Simulation summary

Mn grain-boundary diffusion in the Σ = 11 (113)[1-10] symmetric tilt GB of FCC Ir
functional: DFT (PBEsol)
remark: the same calculation in r2SCAN missed its lab check
diffusion barrier of the Mn_IrV_Ir pair along [1-10]: 1.19 eV
diffusion barrier of the Mn_IrV_Ir pair along [33-2]: 2.56 eV

corundum (Al2O3), La on the Al site next to C on the Al site (La_Al–C_Al), charge -2, spin 1/2, about C1 symmetry, nucleus: O with 1 C at 1.41 Å, 2 Al at 1.87 to 1.91 Å and 1 La at 2.19 Å, 1.41 Å from the atom with the most spin
functional: r²SCAN on HSE06 geometries
remark: in a test radical the isotropic part was over 25% off the all-electron value
¹⁷O isotropic hyperfine coupling constant: -19.9 MHz
¹⁷O anisotropic hfi parameter (A∥ − a)/2: -9.57 MHz

Hf–O bond cleavage by F⁻ in the hafnium silicate cluster model Hf(OSiH3)2(OH)-OSiH3 in aqueous solution, with 3 extra explicit water molecules and 1 M etchant, route where the new group first attaches to the metal
functional: ωB97M-V/SMD//B3LYP-D4
remark: this method missed its lab check; includes the metal's uptake of water; the metal may hold too few waters; forms with a further bridge, which can be much lower, were left out
free energy of the product complex with respect to the isolated reactants at 25 °C: -50.7 kJ mol⁻¹

reaction CuI* → Cu* + I* on Al-terminated θ-CuAl2(001) precovered with 6.2 C2H5 per nm², simulation cell of 1.46 nm² in the surface plane
functional: optB88-vdW//rev-vdW-DF2
remark: this method puts whole depositions too far uphill; the surface itself rearranges; the layer rearranges into a higher form than its reference, and a lower one may exist; the layer rearranges into a lower form than its reference; an adsorbed atom has sunk below the surface; the layer has a lower arrangement that the search missed
energy change of the surface reaction, each species adsorbed on its own: -0.13 eV

bare β-Ga2O3(010), F atom (in F5W; bonded to W; F-W 1.87 Å; one of 2 alike) of reacted WF6 (split into F5W (on Ga and O) and F (on Ga)), coverage 0.73 per nm²
functional: r²SCAN+rVV10
remark: the surface is metastable, as it has a lower form; other products may be lower
height h above the top non-H atom of the adsorbate-free slab: 1.7 Å

the reaction Al(CH3)3* → Al(CH3)2* + CH3* on Al/Sc-terminated Al3Sc(111) precovered with 3.0 (Cp) per nm², 2.03 nm² cell
functional: RPBE//rev-vdW-DF2
remark: this method puts whole depositions too far uphill; the surface itself rearranges; may include a further rebuilding of the surface
energy change of the surface reaction, each species adsorbed on its own: 0.29 eV

interstitially incorporated Rh in amorphous HfAl2O5, charge state q = +1, electron chemical potential at midgap, average over the cells' most stable sites
functional: r2SCAN meta-GGA
remark: not checked against measurements; a learned potential made the glass; the glass settled further in some cells
dissolution energy relative to bulk Rh: 2.18 eV
solution energy relative to a free rhodium atom: -3.23 eV

uncharged aqueous species [Ga(H2PO4)3(H2O)3], octahedral, singlet, ligand bound by 3 phosphoryl O, protonated at phosphoryl O ×6; ligand, in any protonation state: phosphate
functional: ωB97M-V/SMD//B3LYP-D4 with no outer waters
remark: a structure keeps a stray imaginary mode
IAO net charge q(Ga): 1.30 e
⟨q_IAO(H2PO4)⟩ per ligand: -0.61 e
IAO group charge averaged over the water ligands: 0.18 e
q_IAO(most positive H): 0.447 e

the gas-phase dissociative ionization e⁻ + tmeda → (CH3)2NCH2CH2 + NMe2⁺ (rearranged) + 2 e⁻, parent molecule: tetramethylethylenediamine
functional: CCSD(T)//ωB97X-D3(BJ)
thermochemical threshold E_th(0 K): 9.04 eV

aluminum antimonide (AlSb) (No. 216), Si on the Sb site (Si_Sb), q = -1
functional: r²SCAN + T-matrix
remark: not checked against measurements; the defect's scattering is probably a little low; a charged defect's resonance can depend on the cell's size
lowest resonance frequency of phonon scattering from scattering phase shifts, sharp and broad resonances alike: 3.1 THz

In2O3 in non-crystalline form, reaction In-O + HBr → In-Br + H-O of one molecule with one In-O bond, attack at the In of one InO6 unit, on a typical 2.23 Å bond whose leaving O is shared by 4 In at 101°, 103° and 114° to it
functional: r²SCAN+rVV10
remark: a learned potential made the glass; other bonds change too; the molecule falls apart with no barrier; the attacked bond doesn't fully break; the gap nearly closes, so one determinant may be unreliable
reaction-energy zero-point correction ΔZPE (free gas and pristine glass as reference): 0.17 eV

Si3N4 on the polar faces of GaN, Ga atom (bonded to 3 N at 1.87 to 1.88 Å and 1 H at 1.93 Å; bonded to the added H; 3.3 Å into the GaN from the interface at the N face (000-1) of GaN) at interstitial H (charge +1; 5.2 Å into the GaN from the interface at the N face (000-1) of GaN) in a stack
functional: PBEsol ΔSCF on HSE06 geometries
remark: atoms' shifts narrowly missed their lab check; one small model of the interface
shift in the gallium 2p core-electron binding energy from its mean inside the pristine GaN: 1.28 eV
ΔE_init(Ga 2p) relative to the mean binding energy inside defect-free GaN: 1.39 eV
ΔE_B(Ga 2p), final-state component, referred to the average line inside the GaN in the defect-free structure: -0.11 eV

breaking of the Si-O bond of Si(NH2)2(OH)-OSiH3 by HF together with H3PO4 in water (silicon oxynitride cluster model), extra explicit H2O: 3, etchant: 1 mol/L, preassociated, mechanism: associative
functional: ωB97M-V/SMD//B3LYP-D4
remark: this method missed its lab check; probably overstates the barrier, as another protonated group would leave first
effective activation Gibbs energy at 25 °C (maximum rise above the lowest preceding minimum, reactants and off-path minima included): 62.1 kJ mol⁻¹
log10(k_Eyring/s⁻¹) per bond at 25 °C with 1 mol/L pre-associated etchant: 1.9

TiSi2 (Cmcm), cleavage on the (011) plane, C49 structure, axes a < c < b, a corrugated cut whose sides interlock by 0.40 Å, with Si outermost on both sides
functional: r²SCAN+rVV10 on r²SCAN geometries
remark: not checked against measurements; this cut was chosen for its relaxed work, and a flat one may break fewer bonds
sum of the unrelaxed surface energies of the two cleavage faces (γ_1 + γ_2): 4.17 J/m2
critical stress σ_c for rigid cleavage, estimated at the r²SCAN peak-stress opening: 34.5 GPa

single aluminum vacancy near the interface of fully strained Al0.25Ga0.75N on (0001)-oriented GaN, 6.1 Å into the Al0.25Ga0.75N from interface 2, the N-face (000-1) of GaN against Al0.25Ga0.75N, site bonded to 4 N
functional: HSE06 hybrid DFT
remark: one site in one model; the defect moves or rebonds away from this site; a broken-symmetry spin state; this method missed its lab check
Hubbard U of the defect level, U_eff, with q = +2 as the middle charge state: 0.02 eV
Hubbard U of the defect level, U_eff, with q = +1 as the middle charge state: -0.30 eV

clean Si(111)-2×2 with adatoms, reaction B(CH3)3(g) → B(CH3)2* + CH3* (dissociative adsorption; B(CH3)2 goes to the Si rest atom and CH3 to the Si adatom) at an adatom and the nearest rest atom (bare Si and bare Si), 1.54 nm² cell
functional: RPBE//r²SCAN+rVV10
remark: r2SCAN+rVV10 missed its lab check on barriers
transition-state energy relative to the adsorbed state: 0.87 eV
energy of the transition state above the separated reactants: 1.05 eV
reverse activation barrier E_a(rev): 1.98 eV
E_a,overall (largest energy increase from any state to a later one): 1.05 eV